BaLuFe4O7 in P21
functional: r2SCAN+U
remark: without LO-TO splitting
ω_max(Γ): 640 cm-1

BeGeAsP in I212121, holes
functional: r2SCAN + spin-orbit coupling
remark: The undoped crystal's own electrons and holes change the coefficient by 10 μV/K or more up to 10¹⁸ per cm³ at 900 K, and the second set's often at heavier doping and lower temperature too. Those values hang on the gap, and on giving electrons and holes the same relaxation time. r2SCAN usually makes a gap too narrow. HSE06 gives these bands a gap of 1.32 eV
highest power factor normalised by the relaxation time at 300 K: 10 ×10¹⁰ W/(m K² s)
highest power factor normalised by the relaxation time at 600 K: 34 ×10¹⁰ W/(m K² s)
highest power factor normalised by the relaxation time at 900 K: 66 ×10¹⁰ W/(m K² s)